Calculated properties

We ran DFT-PBEsol on the (311) L12 Pt3Sn surface [Pm-3m] (slab thickness = 6.0 Å) and found that its average DOS within approximately ±0.2 eV of the Fermi level is 0.686 states/eV per atom.
When the neutral Ca vacancy in CaMg2S3 [Immm] (30-atom supercell) is calculated with r²SCANh (remark: doubtful: the k-mesh, or the interpolation on it, may be too coarse), the calculated widest DOS gap near the Fermi level EF is 4.164 eV, the net μ_spin per cell is 0.250 μ_B and the maximum site-projected spin moment is 0.039 μ_B.